C4 Ti1 Zr3 in Pm3̄m, neutral Ti on the Zr site, 32 atoms/cell by r²SCAN+rVV10 → density of states within about 0.4 eV of the Fermi level 0.142 states/eV per atom